First-principles data

When interstitial Co in ScAl₇N₈ [Cm] (alloy with an ordered atomic arrangement) is calculated with DD-RSH-CAM (remark: a lower state may be missing; less sure for a partly filled d or f shell; a charge may not be stable; this method missed its lab check), the (3+/2+) triple donor level above the valence band is 0.06 eV and the (3+/2+) triple donor level below the conduction band is 5.96 eV. When an O atom (bonded to 2 In, 1 Ga and 1 Zn at 1.85 to 2.27 Å) in a-InGaZnO₄ (cooling rate 270 K/ps) (defect-free quenched configuration #3) is calculated with LAK on r²SCAN geometries (remark: such values missed their lab check; a learned potential made the glass), the NQCC C_Q for ¹⁷O is -2.00 MHz. When an O atom (bonded to 3 Ga; 4.00 Å from the defect) at interstitial H (charge -1; as H on metal; nearest metals Ga at 1.6 Å, Ga at 2.4 Å, Ga at 2.6 Å, Ga at 2.9 Å and Ga at 2.9 Å) in amorphous Ga2O3 is calculated with LAK on r²SCAN geometries (remark: such values missed their lab check; a learned potential made the glass; the structure isn't a minimum in HSE06; usually not the lowest form at this charge), the NQCC C_Q for ¹⁷O is 5.84 MHz. When the reaction Si-N + H2S → Si-SH + H-N of one molecule with one Si-N bond in a-Si₃N₄ (scission of a representative 1.65 Å bond, with 4 N around the attacked silicon and 2 Si subtending 129° at the leaving nitrogen) is calculated with r²SCAN+rVV10 (remark: this method missed its lab check on reaction energies; a learned potential made the glass; other bonds change too; the attacked bond doesn't fully break), the E(product) − E(empty glass) − E(free molecule) is 2.38 eV. We ran r²SCAN with spin–orbit coupling on BaZn₂ [C2/c] (structure relaxed with r2SCAN, axes chosen so that a > b > c) (remark: in the main functional it relaxed into a higher symmetry) and found that its product of bulk resistivity and electron mean free path ρ0λ (constant λ, conductivity averaged over directions) is 21.9 ×10⁻¹⁶ Ω m². We ran r²SCAN+rVV10 on the reaction Si-O + NH3 → Si-NH2 + H-O of one molecule with one Si-O bond in SiO₂ (amorphous, ordinary density, from bond switching) (scission of a representative 1.61 Å bond, with 4 O around the attacked silicon and 2 Si subtending 146° at the leaving oxygen) (remark: this method missed its lab check on reaction energies; the glass is a bond-switching model; other bonds change too) and found that its E(product) − E(empty glass) − E(free molecule) is 0.95 eV. We ran B3LYP-D4/C-PCM with no outer waters on the [Zn(SO₄)₂(H₂O)₄]²⁻ dianion in the aqueous phase (octahedral, singlet, ligand bound by 2 sulfuryl O; ligand, in any protonation state: sulfate) and found that its O-H bond distance (most positive H) is 0.970 Å, its zero-point energy is 352.4 kJ/mol and its Zn coordination number is 6. We ran HSE06 on r²SCAN geometries on Zn interstitial in hydrogenated amorphous silicon nitride (a-SiN:H, 20 at.% H) (most stable site in each amorphous cell, cell-averaged) (remark: not checked against measurements; the glass is a bond-switching model; the guest binds to a flaw of the glass in some cells) and found that its (2+/0) transition level above the valence band is 2.14 eV.